Simulation summary

ScMgRu2 (Fm-3m); isotropic Eliashberg theory in PBEsol; superconducting temperature by isotropic Eliashberg theory 1.7 K
AgCuSe2 (P-4m2); isotropic Eliashberg theory in PBEsol; superconducting temperature by isotropic Eliashberg theory 1.2 K
LiCu2Sn (P63/mmc); isotropic Eliashberg theory in PBEsol; superconducting temperature by isotropic Eliashberg theory 0.0 K
SrZn2 (Imma); isotropic Eliashberg theory in PBEsol; superconducting temperature by isotropic Eliashberg theory 0.5 K
Sc2CuAl3 (R-3m); isotropic Eliashberg theory in PBEsol; superconducting temperature by isotropic Eliashberg theory 0.0 K
NaZnSb (P4/nmm); isotropic Eliashberg theory in PBEsol; superconducting temperature by isotropic Eliashberg theory 1.3 K
BiPdSe (P213); isotropic Eliashberg theory in PBEsol; superconducting temperature by isotropic Eliashberg theory 0.2 K; vs experimental value: superconducting temperature = 1 K
Ta3AlC2 (P63/mmc); isotropic Eliashberg theory in PBEsol; superconducting temperature by isotropic Eliashberg theory 0.0 K